Calculated properties

Compound	Case	Theory	Remark	Result
bare Ru(0001) surface	reaction HfI4 → HfI3* + I* at a full inhibitor layer of pyridine (bound by pyridine → pyridine*; 2.5 per nm²), less one molecule per cell,, 1.57 nm² cell, gas at 10 Pa	transition-state theory on optB88-vdW//r2SCAN+rVV10	not checked against measurements; other bonds change too; the inhibitors move aside, over an unknown barrier; the product can fall back, so it assumes a further step that takes 1 s; with estimated vibrations	log10 of the net rate per site in s⁻¹ at 150 °C, ignoring competing reactions -1.2; log10 of the net rate per site in s⁻¹ at 250 °C, ignoring competing reactions -0.9; log10 of the net rate per site in s⁻¹ at 350 °C, ignoring competing reactions -0.6
amorphous SiO2 surface with an OH density of 4.1 nm⁻²	reaction O-[C3H9Si]* + RuCpEt(CO)2 → O-Ru(C5H5)(CO)2* + [C3H9Si]Et (RuCpEt(CO)2 = dicarbonyl(cyclopentadienyl)(ethyl)ruthenium) at a full inhibitor layer of (dimethylamino)trimethylsilane (bound by SiMe3(NMe2) + H* → SiC3H9* + C2H7N; 2.8 per nm²), less one molecule per cell,, 1.45 nm² cell, gas at 10 Pa	transition-state theory on optB88-vdW//r2SCAN+rVV10	not checked against measurements; from a constrained structure, not a true saddle; one patch of a glass that a learned potential made; the final products' energy is unknown; the slab has a lower form; with estimated vibrations	log10 of the net rate per site in s⁻¹ at 150 °C, ignoring competing reactions -51.4; log10 of the net rate per site in s⁻¹ at 250 °C, ignoring competing reactions -41.8; log10 of the net rate per site in s⁻¹ at 350 °C, ignoring competing reactions -35.3
amorphous HfO2 surface with an OH density of 6.7 nm⁻²	reaction [C5H7O2]* + Hf(MeCp)2Me(OMe) → Me* + [C5H7O2]Hf(MeCp)2(OMe)* (Hf(MeCp)2Me(OMe) = methoxo(methyl)bis(methylcyclopentadienyl)hafnium) at a full inhibitor layer of acetylacetone (enol) (bound by Hacac + OH* → C5H7O2* + H2O; 3.3 per nm²), less one molecule per cell,, 1.19 nm² cell, gas at 10 Pa	transition-state theory on rev-vdW-DF2//r2SCAN+rVV10	not checked against measurements; a product has no bond to the surface, and might desorb; one patch of a glass that a learned potential made; the product can fall back, so it assumes a further step that takes 1 s; with estimated vibrations	log10 of the net rate per site in s⁻¹ at 150 °C, ignoring competing reactions -25.6; log10 of the net rate per site in s⁻¹ at 250 °C, ignoring competing reactions -22.3; log10 of the net rate per site in s⁻¹ at 350 °C, ignoring competing reactions -21.4
a-Si3N4 with 4.3 NH2/nm² and 4.3 NH/nm²	reaction N-[C3H7Cl2Si]* + MoO2Cl2 → N-MoOCl2(O[C3H7Cl2Si])* at a full inhibitor layer of trichloro(propyl)silane (bound by Si(nPr)Cl3 + H* → SiC3H7Cl2* + HCl; 2.6 per nm²), 1.16 nm² cell, gas at 10 Pa	transition-state theory on HSE06-D3(BJ)//r2SCAN+rVV10	not checked against measurements; its edge-sharing tetrahedra may be unusually reactive; one patch of a glass that a learned potential made; the product can fall back, so it assumes a further step that takes 1 s; the slab has a lower form; the top may be a constrained point on the way into the layer; with estimated vibrations	log10 of the net rate per site in s⁻¹ at 250 °C, ignoring competing reactions -18.7; log10 of the net rate per site in s⁻¹ at 400 °C, ignoring competing reactions -14.6; log10 of the net rate per site in s⁻¹ at 550 °C, ignoring competing reactions -12.5
bare W(110)	reaction MoCl5 → MoCl4* + Cl* at a full inhibitor layer of 1,3-dimethylimidazol-2-ylidene (bound by IMe → C5H7N2* + ½ H2; 3.4 per nm²), less one molecule per cell,, 1.48 nm² cell, gas at 10 Pa	transition-state theory on optB88-vdW//r2SCAN+rVV10	not checked against measurements; an unconfirmed saddle; with estimated vibrations	log10 of the net rate per site in s⁻¹ at 250 °C, ignoring competing reactions 4.1; log10 of the net rate per site in s⁻¹ at 400 °C, ignoring competing reactions 4.1; log10 of the net rate per site in s⁻¹ at 550 °C, ignoring competing reactions 4.0
amorphous Al2O3 surface with an OH density of 7.2 nm⁻²	reaction O-H* + acetone → O-(acetone·H)*, 1.11 nm² cell, gas at 10 Pa	transition-state theory on rev-vdW-DF2//r2SCAN+rVV10	this method missed its lab check on sticking probabilities; includes a surface proton's move; one patch of a glass that a learned potential made; the product can fall back, so it assumes a further step that takes 1 s; the slab has a lower form; with estimated vibrations	log10 of the net rate per site in s⁻¹ at 150 °C, ignoring competing reactions -17.6; log10 of the net rate per site in s⁻¹ at 250 °C, ignoring competing reactions -17.2; log10 of the net rate per site in s⁻¹ at 350 °C, ignoring competing reactions -16.9; log10 of the net rate per site in s⁻¹ at 450 °C, ignoring competing reactions -16.7
bare Cu(111) surface	reaction SiH2I2 → SiHI2* + H* at a full inhibitor layer of butanethiol (bound by BuSH → C4H9S* + ½ H2; 6.1 per nm²), 1.48 nm² cell, gas at 10 Pa	transition-state theory on rev-vdW-DF2//r2SCAN+rVV10	not checked against measurements; a higher saddle may lie on the way; an unconfirmed saddle; assumes that the H is carried off; other bonds change too; the inhibitors move aside, over an unknown barrier; with estimated vibrations	log10 of the net rate per site in s⁻¹ at 250 °C, ignoring competing reactions -20.7; log10 of the net rate per site in s⁻¹ at 400 °C, ignoring competing reactions -15.8; log10 of the net rate per site in s⁻¹ at 550 °C, ignoring competing reactions -12.7
bare TiN(100)	reaction Zr(NMe2)4 → C8H23N4Zr* + H* (by C-H scission, on the surface's metal atoms; Zr(NMe2)4 = tetrakis(dimethylamido)zirconium), 1.16 nm² cell, gas at 10 Pa	transition-state theory on optB88-vdW//r2SCAN+rVV10	r2SCAN+rVV10 missed its lab check on sticking probabilities; assumes that the H is carried off; crowded by its periodic images	log10 of the net rate per site in s⁻¹ at 150 °C, ignoring competing reactions 2.6; log10 of the net rate per site in s⁻¹ at 250 °C, ignoring competing reactions 4.0; log10 of the net rate per site in s⁻¹ at 350 °C, ignoring competing reactions 4.1; log10 of the net rate per site in s⁻¹ at 450 °C, ignoring competing reactions 4.1